First-principles data

With ωB97M-V//ωB97X-D3(BJ), we obtain for the gas-phase dissociative electron attachment e⁻ + NbPhF4 → NbF4⁻ + Ph (remark: not checked against measurements) a thermochemical onset at 0 K of 1.11 eV. Calculations on the gas-phase dissociative ionization e⁻ + BMe3(OMe2) → BMe3 + Me2O⁺ + 2 e⁻ with r2SCAN-D4//ωB97X-D3(BJ) (remark: not checked against measurements) yield a thermochemical onset at 0 K of 9.61 eV. With r2SCAN-D4//ωB97X-D3(BJ), we obtain for the gas-phase ion-pair formation e⁻ + YCl2(OtBu) → YCl2⁻ + OtBu⁺ (rearranged) + e⁻ (remark: not checked against measurements) a thermochemical onset at 0 K of 9.73 eV. Calculations on the gas-phase dissociative electron attachment e⁻ + YCl2(NMe2) → YCl2 + NMe2⁻ with ωB97M-V//ωB97X-D3(BJ) (remark: not checked against measurements) yield a thermochemical onset at 0 K of 3.34 eV. Calculations on the gas-phase dissociative ionization e⁻ + Zr(NMe2)2 → Zr(NMe2) + NMe2⁺ (rearranged) + 2 e⁻ with CCSD(T)//ωB97X-D3(BJ) (remark: not checked against measurements; a ground state's spin is unsure) yield a thermochemical onset at 0 K of 9.57 eV. With PBE0-D3(BJ)//ωB97X-D3(BJ), we obtain for the gas-phase dissociative electron attachment e⁻ + LaCl2(OSiMe3) → LaCl2⁻ + OSiMe3 (remark: not checked against measurements) a thermochemical onset at 0 K of 4.44 eV. With ωB97M-V//ωB97X-D3(BJ), we obtain for the gas-phase dissociative ionization e⁻ + Ta(NtBu)(NMe2)2 → Ta(NtBu)(NMe2) + NMe2⁺ (rearranged) + 2 e⁻ (remark: not checked against measurements) a thermochemical onset at 0 K of 9.69 eV. With PBE0-D3(BJ)//ωB97X-D3(BJ), we obtain for the gas-phase ion-pair formation e⁻ + Mo(NtBu)(NMe2) → Mo(NtBu)⁻ + NMe2⁺ (rearranged) + e⁻ (remark: not checked against measurements) a thermochemical onset at 0 K of 8.74 eV. Calculations on the gas-phase dissociative electron attachment e⁻ + BMe2(CH2SiMe3) → BMe(CH2SiMe3) + CH3⁻ with ωB97M-V//ωB97X-D3(BJ) (remark: not checked against measurements) yield a thermochemical onset at 0 K of 4.43 eV. Calculations on the gas-phase dissociative electron attachment e⁻ + Mg(NH2)(NEt2) → Mg(NEt2) + NH2⁻ with CCSD(T)//ωB97X-D3(BJ) (remark: not checked against measurements) yield a thermochemical onset at 0 K of 2.95 eV. With r2SCAN-D4//ωB97X-D3(BJ), we obtain for the gas-phase dissociative ionization e⁻ + CrO2Et2 → Cr(O)Et2 + O⁺ + 2 e⁻ (remark: not checked against measurements; the double hybrid and the other functionals disagree) a thermochemical onset at 0 K of 19.57 eV. With PBE0-D3(BJ)//ωB97X-D3(BJ), we obtain for the gas-phase dissociative ionization e⁻ + Ni(CO)2(NCMe) → Ni(CO)2⁺ + MeCN + 2 e⁻ (NCMe: acetonitrile) (remark: not checked against measurements) a thermochemical onset at 0 K of 8.56 eV. With CCSD(T)//ωB97X-D3(BJ), we obtain for the gas-phase dissociative ionization e⁻ + Ta(NtBu)(OH) → Ta(OH)⁺ + NtBu + 2 e⁻ (remark: not checked against measurements; a large triples correction; a ground state's spin is unsure) a thermochemical onset at 0 K of 13.20 eV. Calculations on the gas-phase dissociative ionization e⁻ + TaCl4(SMe) → TaCl4⁺ + SMe + 2 e⁻ with CCSD(T)//ωB97X-D3(BJ) (remark: not checked against measurements) yield a thermochemical onset at 0 K of 9.92 eV. With CCSD(T)//ωB97X-D3(BJ), we obtain for the gas-phase dissociative electron attachment e⁻ + Si(CH2SiMe3)Cl3 → SiCl3 + CH2SiMe3⁻ (remark: not checked against measurements) a thermochemical onset at 0 K of 3.19 eV. Calculations on the gas-phase dissociative electron attachment e⁻ + Nb(SiMe3)Cl4 → Nb(SiMe3)Cl3 + Cl⁻ with r2SCAN-D4//ωB97X-D3(BJ) (remark: not checked against measurements) yield a thermochemical onset at 0 K of -0.05 eV. With CCSD(T)//ωB97X-D3(BJ), we obtain for the gas-phase dissociative ionization e⁻ + SbMe2(NEt2) → SbMe2⁺ + NEt2 + 2 e⁻ (remark: not checked against measurements) a thermochemical onset at 0 K of 9.76 eV. Calculations on the gas-phase dissociative electron attachment e⁻ + Mg(NH2)(NHtBu) → Mg(NH2)⁻ + NHtBu with B2GP-PLYP-D3(BJ)//ωB97X-D3(BJ) (remark: not checked against measurements) yield a thermochemical onset at 0 K of 2.37 eV. Calculations on the gas-phase dissociative ionization e⁻ + VCp(OH) → V(OH) + Cp⁺ + 2 e⁻ with B2GP-PLYP-D3(BJ)//ωB97X-D3(BJ) (remark: not checked against measurements) yield a thermochemical onset at 0 K of 12.87 eV. Calculations on the gas-phase dissociative ionization e⁻ + Co(CO)(NO)(PMe3) → Co(NO)(PMe3) + CO⁺ + 2 e⁻ with r2SCAN-D4//ωB97X-D3(BJ) (remark: not checked against measurements) yield a thermochemical onset at 0 K of 16.05 eV. With ωB97M-V//ωB97X-D3(BJ), we obtain for the gas-phase dissociative electron attachment e⁻ + SbCl2(NHtBu) → SbCl(NHtBu)⁻ + Cl (remark: not checked against measurements) a thermochemical onset at 0 K of 1.94 eV. Calculations on the gas-phase reaction e + Si(NiPr2) → Si⁺ + NiPr2 + 2e with CCSD(T)//ωB97X-D3(BJ) (remark: not checked against measurements) yield a thermochemical onset at 0 K of 12.00 eV. With r2SCAN-D4//ωB97X-D3(BJ), we obtain for the gas-phase dissociative ionization e⁻ + BH(iPr)2 → B(iPr)2⁺ + H + 2 e⁻ (remark: not checked against measurements) a thermochemical onset at 0 K of 9.99 eV. With B2GP-PLYP-D3(BJ)//ωB97X-D3(BJ), we obtain for the gas-phase dissociative ionization e⁻ + LaCl3(py) → LaCl2(py)⁺ (rearranged) + Cl + 2 e⁻ (py: pyridine) (remark: not checked against measurements) a thermochemical onset at 0 K of 10.45 eV.